Compound, Symmetry, Case, Method, Remark, Result
HfS3TeW, "P3m1, trigonal", at 1 GPa, AM05, -, N(E) within ~0.2 eV of EF 0.394 states/eV per atom
CuO2Sn, "P4mm, tetragonal", at 4 GPa, LDA (VWN), -, N(E) within ~0.2 eV of EF 0.517 states/eV per atom; average electron speed at the Fermi level 3.182 10⁵ m/s
gamma′-tetranickel nitride, -, -, DFT (LDA), -, N(E) within ~0.2 eV of EF 1.537 states/eV per atom; spin polarization P close to the Fermi level -36.83 %; maximum site-projected spin moment 0.597 μB
A15 PbV3, "Pm-3n, cubic", "uniaxial strain ∥ [111]: +1.6%, transverse dimensions constant", SCAN, -, N(E) within ~0.2 eV of EF 1.152 states/eV per atom
Si6Ta2V, "C222, orthorhombic", -, SCAN, -, N(E) within ~0.2 eV of EF 0.394 states/eV per atom
Ti, Im-3m, -, WC, -, N(E) within ~0.2 eV of EF 2.153 states/eV per atom; average electron speed at the Fermi level 3.088 10⁵ m/s
Ag2InMg, "Fm-3m, cubic", "uniaxial strain ∥ [111]: -4.5%, transverse dimensions constant", DFT-PBEsol, "doubtful: the k-mesh, or the interpolation on it, may be too coarse", N(E) within ~0.2 eV of EF 0.201 states/eV per atom; average electron speed at the Fermi level 13.93 10⁵ m/s
bcc elemental tin, -, -, DFT-PBEsol, -, N(E) within ~0.2 eV of EF 0.572 states/eV per atom; average electron speed at the Fermi level 14.95 10⁵ m/s; C11 46.17 GPa; C12 59.72 GPa; C44 20.80 GPa
IrNi3Si4, "Pm, monoclinic", ε_biax = +1.5% in the (010) plane, rSCAN, -, N(E) within ~0.2 eV of EF 0.255 states/eV per atom
CuI2O2Sr2, -, "isolated sheet, -0.5% equibiaxial in-plane strain", PBE+D3(BJ), doubtful, N(E) within ~0.2 eV of EF 0.132 states/eV per atom
La2TiRuO6, P4/mmm, -, DFT (r2SCAN), -, N(E) within ~0.2 eV of EF 0.238 states/eV per atom
ReMoS2Se2, -, sheet, DFT (LDA), -, N(E) within ~0.2 eV of EF 0.512 states/eV per atom
GeSiW, "I4mm, tetragonal", ε_biax = +3% in the (001) plane, DFT-PBEsol, -, N(E) within ~0.2 eV of EF 0.138 states/eV per atom; strain-induced change in total energy 35.45 meV per atom; average in-plane stress (tensile positive) 12.71 GPa
B2CHgSi, "Pmn2_1, orthorhombic", -, DFT-PBEsol, -, N(E) within ~0.2 eV of EF 0.116 states/eV per atom
Mo2NbTa, "P2/m, monoclinic", uniaxially strained by +2.4% along [100], DFT-PBE, -, N(E) within ~0.2 eV of EF 0.637 states/eV per atom; average electron speed at the Fermi level 6.241 10⁵ m/s
C3Nb4Ti2, "P-3m1, trigonal", -, DFT-PBEsol, doubtful, N(E) within ~0.2 eV of EF 0.715 states/eV per atom
As2CrFe, "Pmc2_1, orthorhombic", -, WC, doubtful, N(E) within ~0.2 eV of EF 0.561 states/eV per atom; spin polarization P close to the Fermi level -36.85 %
Mn2Ni5Pt, "P4/mmm, tetragonal", uniaxially strained by -3% along [100], BLYP, -, N(E) within ~0.2 eV of EF 0.946 states/eV per atom; spin polarization P close to the Fermi level 7.82 %; maximum site-projected spin moment 3.150 μB
FeMnNi3Pt3, "P-4m2, tetragonal", ε_biax = +1.5% in the (001) plane, DFT-PBE, -, N(E) within ~0.2 eV of EF 0.657 states/eV per atom; spin polarization P close to the Fermi level -28.20 %; maximum site-projected spin moment 3.689 μB; strain-induced change in total energy 4.441 meV per atom; average in-plane stress (tensile positive) 3.542 GPa
La2Sb, I4/mmm, +0.8% biaxial strain in the (001) plane, DFT-PBE, -, N(E) within ~0.2 eV of EF 1.327 states/eV per atom; strain-induced change in total energy 1.243 meV per atom; average in-plane stress (tensile positive) 0.730 GPa
CsCl-type AgLi, "Pm-3m, cubic", -, LDA (VWN), -, N(E) within ~0.2 eV of EF 0.293 states/eV per atom
La2PdO4, I4/mmm, on the lattice of La2CuO4, DFT (r2SCAN), doubtful, N(E) within ~0.2 eV of EF 0.227 states/eV per atom
N3NbTi2, "P-3m1, trigonal", -, DFT-PBE, -, N(E) within ~0.2 eV of EF 0.457 states/eV per atom
tetragonal rutile vanadium(IV) oxide, -, at 3 GPa, DFT-PBEsol, -, N(E) within ~0.2 eV of EF 0.508 states/eV per atom; spin polarization P close to the Fermi level 89.13 %; maximum site-projected spin moment 0.911 μB
Ag2AuSn3, "Fmm2, orthorhombic", -, DFT-PBEsol, doubtful, N(E) within ~0.2 eV of EF 0.352 states/eV per atom
AlNTa, "P4/nmm, tetragonal", -, SCAN, -, N(E) within ~0.2 eV of EF 0.334 states/eV per atom
hcp copper, -, ε_biax = +0.75% in the (10-10) plane, DFT-PBEsol, -, N(E) within ~0.2 eV of EF 0.326 states/eV per atom; average electron speed at the Fermi level 9.668 10⁵ m/s; strain-induced change in total energy 0.896 meV per atom; average in-plane stress (tensile positive) 1.791 GPa
STeTi, "P6_3mc, hexagonal", at the lattice parameters of MoSTe, PBE+D3(BJ), -, N(E) within ~0.2 eV of EF 1.037 states/eV per atom; C11 34.55 GPa; C12 94.02 GPa; C13 24.93 GPa; C33 91.46 GPa; C44 11.27 GPa
La2MoS2Sb, "P-4m2, tetragonal", -, DFT-PBE, -, N(E) within ~0.2 eV of EF 0.772 states/eV per atom
CFeO2Pb, "P4/mmm, tetragonal", -, LAK, -, N(E) within ~0.2 eV of EF 0.128 states/eV per atom; spin polarization P close to the Fermi level 3.44 %; maximum site-projected spin moment 3.168 μB
Hf3MoSi4, "Pm, monoclinic", -, DFT-PBE, -, N(E) within ~0.2 eV of EF 0.490 states/eV per atom; spin polarization P close to the Fermi level 8.67 %; maximum site-projected spin moment 0.435 μB
AlBiIn3P3, "Amm2, orthorhombic", -, DFT-PBE, -, N(E) within ~0.2 eV of EF 0.201 states/eV per atom